According to transition-state theory on HSE06-D3(BJ)//r2SCAN+rVV10, the reaction O-H* + WF6 → O-WF5* + HF (first ligand exchange) on α-quartz SiO2(10-10) with 7.6 vicinal silanols per nm² (1.31 nm² cell) (remark: r2SCAN+rVV10 missed its lab check on barriers) has a lg(r/s⁻¹) per free surface site, gas → TS, 1 Torr, 100 °C of -3.1, a lg(r/s⁻¹) per free surface site, gas → TS, 1 Torr, 200 °C of -2.4, a lg(r/s⁻¹) per free surface site, gas → TS, 1 Torr, 300 °C of -1.9, a lg(r/s⁻¹) per free surface site, gas → TS, 1 Torr, 400 °C of -1.5, a log10 of the rate coefficient in s⁻¹ for crossing the barrier out of the adsorbed state at 100 °C of 3.5 and a log10 of the rate coefficient in s⁻¹ for crossing the barrier out of the adsorbed state at 200 °C of 5.1.